DFT results

Q: What does DFT (r2SCAN) give for orthorhombic CoC2N4H2 in Pnnm?
A: The hydrogen electric field gradient (Vzz) is 3.51 ×10²¹ V/m², the EFG asymmetry (H) is 0.09, the abs(CQ) for H is 0.243 MHz and the H NQR frequency ν_NQR (highest line) is 0.188 MHz.

Task: estimate the r2SCAN shifted to the HSE06 gap result for monoclinic Li2ZrS3 in C2/m.
Answer: n(0) 2.57, ε∞ 6.62, refractive index at a wavelength of 589 nm 2.82, long-wavelength Δn 0.139, double refraction for 589 nm light 0.213 and absorption threshold for vertical transitions at α = 1 μm⁻¹ 2.96 eV

Q: What does hybrid DFT (HSE06) give for trigonal NiGeSbO6 in P-31c?
A: The calculated band-gap energy is 0.95 eV.

Task: estimate the DFT (r2SCAN) result for tetragonal La2Ni3RhGa4 in P-4m2.
Answer: lanthanum electric field gradient (Vzz) -2.01 ×10²¹ V/m², EFG asymmetry (La) 0.30, abs(CQ) for La 10.0 MHz, La NQR frequency ν_NQR (highest line) 2.13 MHz, rhodium electric field gradient (Vzz) 4.71 ×10²¹ V/m² and EFG asymmetry (Rh) 0.00

Task: estimate the DFT (r2SCAN) result for monoclinic SrRh2As2 in P2_1/c.
Answer: unscreened plasma frequency 2.46 eV, r.m.s. Fermi speed 3.81 ×10⁵ m/s, product of resistivity and mean free path 33.3 ×10⁻¹⁶ Ω m², lowest plasma frequency ωp 1.71 eV, maximum plasma frequency 3.50 eV and resistivity–mean free path product along the best axis 17.3 ×10⁻¹⁶ Ω m²

Task: estimate the DFT (r2SCAN) result for triclinic Sr2RhIrO8 in P-1.
Answer: shear modulus μ 38.1 GPa, Young's modulus 96.6 GPa, Poisson ratio 0.27, theoretical density 5.70 g/cm^3, bulk modulus −V(∂P/∂V) 59.7 GPa and elastic anisotropy index Aᵁ 2.0

Task: estimate the r2SCAN+U result for monoclinic Cs3Sr2PuO6 in C2/m.
Answer: mean atomic volume 20.1 A^3/atom

Q: What does DFT (r2SCAN) give for hexagonal LaNiAl9 in P6_3/mmc?
A: The shear modulus μ is 33.7 GPa, the Young's modulus is 89.6 GPa, the Poisson ratio is 0.33, the theoretical density is 3.78 g/cm^3, the bulk modulus −V(∂P/∂V) is 85.9 GPa and the elastic anisotropy index Aᵁ is 1.3.

Q: What does DFT (r2SCAN) give for Zr3Ni3Bi4 in I-43d?
A: The bulk modulus B is 114 GPa.

Task: estimate the DFT (r2SCAN) result for orthorhombic YCo2GeC in Cmcm.
Answer: mean Bader effective charge QB of Y 1.82 e, mean Bader effective charge QB of Co -0.05 e, mean Bader effective charge QB of Ge -0.43 e and mean Bader effective charge QB of C -1.29 e

Q: What does r2SCAN+rVV10 give for GeSF2 in Pnna?
A: The bulk modulus B is 12 GPa.

Task: estimate the r2SCAN+rVV10 shifted to the HSE06 gap result for monoclinic Tl2PmDyS4 in P2/m.
Answer: refractive index nb at 589 nm 2.74, refractive index na at 589 nm 2.75 and index of refraction at 589 nm for light polarized perpendicular to the ab-plane 2.82